Simulation summary

With ωB97M-V//r2SCAN+rVV10, we obtain for the reaction SnCl4(g) + H* → SnCl3* + HCl(g) (exchange with a surface group; the two bonds swap partners) at a surface Si atom on Si(001)-2x1:H (2.36 nm² simulation cell) (remark: not checked against measurements) a precursor-state adsorption energy before reaction (negative = bound) of -0.49 eV. With r2SCAN+rVV10, we obtain for the etch step (*NH)2(*O)SiF + CH3F(g) → (*NH)(*O)SiF2 + *NH(CH3) (CH3F breaking the Si-N back bond; NH in place of two of the site's O neighbours) on α-cristobalite SiO2(101) with 4.9 single silanols per nm² (1.63 nm² cell) (remark: not checked against measurements) an adsorption energy of the unreacted molecule (negative = exothermic) of -0.48 eV, an energy of reaction, separated reactants to product of 0.08 eV and a reaction energy from the separated reactants to the product, at the best site found of -0.56 eV.